DFT results

Sc4MgPdAl2 (R-3m) by r2SCAN => absorption of a small sphere in water (400 to 700 nm) 20 μm²/μm³, absorption of a small sphere in water (700 to 1350 nm) 5.5 μm²/μm³
Sc2PtSi2 (Immm) by r2SCAN => absorption of a small sphere in water (400 to 700 nm) 17 μm²/μm³, absorption of a small sphere in water (700 to 1350 nm) 6.6 μm²/μm³
SrHf4S8 (C2/m) by r2SCAN+rVV10 => absorption of a small sphere in water (400 to 700 nm) 3.6 μm²/μm³, absorption of a small sphere in water (700 to 1350 nm) 17 μm²/μm³
NiRh2Al3 (P4/mmm) by r2SCAN => absorption of a small sphere in water (400 to 700 nm) 21 μm²/μm³, absorption of a small sphere in water (700 to 1350 nm) 6.6 μm²/μm³
EuZrS3 (Pnma) by r2SCAN => absorption of a small sphere in water (400 to 700 nm) 3.8 μm²/μm³, absorption of a small sphere in water (700 to 1350 nm) 3.2 μm²/μm³
Ca5Zn4 (C2/m) by r2SCAN => absorption of a small sphere in water (400 to 700 nm) 48 μm²/μm³, absorption of a small sphere in water (700 to 1350 nm) 3.4 μm²/μm³
Mg2Pt3In (Cmmm) by r2SCAN => absorption of a small sphere in water (400 to 700 nm) 20 μm²/μm³, absorption of a small sphere in water (700 to 1350 nm) 4.9 μm²/μm³
Ba2PdAl7 (P-4m2) by r2SCAN => absorption of a small sphere in water (400 to 700 nm) 14 μm²/μm³, absorption of a small sphere in water (700 to 1350 nm) 5.6 μm²/μm³
Y6RuRh5 (Cmmm) by r2SCAN => absorption of a small sphere in water (400 to 700 nm) 23 μm²/μm³, absorption of a small sphere in water (700 to 1350 nm) 6.2 μm²/μm³
CrPt2Au (P4/mmm) by r2SCAN => absorption of a small sphere in water (400 to 700 nm) 10 μm²/μm³, absorption of a small sphere in water (700 to 1350 nm) 5.2 μm²/μm³
LaMg2Ag2In2 (R-3m) by r2SCAN => absorption of a small sphere in water (400 to 700 nm) 17 μm²/μm³, absorption of a small sphere in water (700 to 1350 nm) 7.9 μm²/μm³
Sr3Pd4In4 (I-43m) by r2SCAN => absorption of a small sphere in water (400 to 700 nm) 31 μm²/μm³, absorption of a small sphere in water (700 to 1350 nm) 5.0 μm²/μm³